First-principles data

According to DFT (PBEsol), Co₃Ni₇ in #38 (+1% strain applied along the [100] axis) has a net magnetization of 0.94 Bohr magnetons per atom.

At the HSE06 hybrid DFT level, Fe₆AlSi in #123 (remark: doubtful: it relaxed to a cell whose proportions differ from the given one's by over 8%) shows a net magnetization of 2.14 Bohr magnetons per atom. As measured, Fe3Al0.5Si0.5 (alloy, Fm-3m) has a saturation moment per atom of 1.18 μB (spontaneous magnetisation at 300 K, vibrating sample magnetometer).

According to r2SCAN meta-GGA, FeRh₄ZnIn₂ in #123 has a net magnetization of 0.56 Bohr magnetons per atom.

At the r2SCAN meta-GGA level, Ta₃VO₈ in #121 shows a net magnetization of 0.33 Bohr magnetons per atom.